{"compound": "indium gallium zinc oxide", "space_group": "R3m", "system": "Sn_In defect, ordered model, charge +1, no free-carrier scattering, 1e20 defects/cm³, 300 K, relaxation-time approximation", "method": "r²SCAN + T-matrix and Boltzmann transport", "remark": "this method missed its lab check on dopants that give free carriers; the defect's scattering is probably a little low; the real, disordered material conducts heat much less well", "phonon mean-free-path threshold below which 50% of heat conduction occurs [nm]": 160}